[LDA] NbZrTa2N4 (space group Pmm2): electronic density of states near the Fermi level (within about 0.2 eV) = 0.341 states/eV per atom
[PBEsol+D3] LaFBr₂ (space group P6₃/mmc): enthalpy of formation = -3.0 eV atom⁻¹